Computed values

hybrid DFT (HSE06) run on YSc2In3N6 (No. 25) finished: theoretical largest energy gap near the Fermi level = 2.344 eV, theoretical highest occupied to lowest unoccupied eigenvalue gap = 2.344 eV
DFT (r2SCAN) run on ZrNb3C3 (R3m), neutral Nb vacancy (site 2 of 3), 28-atom cell finished: mean density of states in a window of roughly ±0.4 eV centred on EF = 0.474 states/eV per atom
DFT (PBEsol) run on Cs2TcF6(11-20) surface (No. 164), t_film = 6.2 Å finished: γ_surf = 0.3 J/m^2
hybrid DFT (HSE06) run on Rb3PoH (No. 166), I_Po defect, substitution level 1/7 (remark: doubtful: differences from other cells or methods may come from unequal k-meshes, smearings or other settings) finished: theoretical largest energy gap near the Fermi level = 2.635 eV
DFT-LDA run on Ga2Al2P3As (P1), neutral As-on-P antisite (site 5 of 6), 32-atom cell finished: theoretical largest energy gap near the Fermi level = 1.276 eV, theoretical highest occupied to lowest unoccupied eigenvalue gap = 1.276 eV
MACE-MPA-0 (machine-learned potential) run on Yb3GdCu8 (No. 115) finished: compression modulus = 71 GPa
DFT (r2SCAN) run on diiron carbide(010) surface (No. 57), t_film = 7.3 Å finished: ⟨dNN⟩ = 1.910 Å, height difference between the highest and lowest nuclei in the film = 6.720 Å, shortest nearest-neighbor distance = 1.825 Å
hybrid DFT (HSE06) run on Sr3In2As4 (No. 12), neutral V_In defect, supercell of 27 atoms finished: theoretical largest energy gap near the Fermi level = 1.032 eV, theoretical highest occupied to lowest unoccupied eigenvalue gap = 0.000 eV
DFT (PBEsol) run on YNi2Zn(001) surface (No. 51), t_film = 19.6 Å finished: mean density of states in a window of roughly ±0.2 eV centred on EF = 0.655 states/eV per atom
DFT (PBEsol) run on BaMn3As3 (P63/m), (0001) surface, 4.1 Å film finished: γ_surf = 1.1 J/m^2
r2SCAN-L run on A15 V3Au finished: mean density of states in a window of roughly ±0.4 eV centred on EF = 1.420 states/eV per atom
SOGGA run on Co3PdNi2(11-20) surface (No. 156), t_film = 3.8 Å finished: net spin moment = 1.2 μ_B/atom
DFT-LDA run on TiSn2PtS8 (P-3m1), In substituting for Sn, 1 in 6 (remark: doubtful: it includes the strain energy of another functional's geometry) finished: substitutional energy = 0.4 eV
DFT (PBEsol) run on CsRb3Gd4Se8 (No. 166) finished: speed of sound (longitudinal, polycrystalline) = 3.474 km/s, polycrystalline transverse sound velocity = 2.000 km/s, Debye temperature derived from elastic moduli = 211.2 K
SOGGA11 run on Ba3Hf2O7 (No. 139), Y_Ba defect (9-fold site), substitution level 1/6 (remark: doubtful: it includes the strain energy of another functional's geometry) finished: substitutional energy = 0.8 eV
DFT (PBEsol) run on Sc2Te(100) surface (No. 12), t_film = 7.5 Å finished: γ_surf = 0.6 J/m^2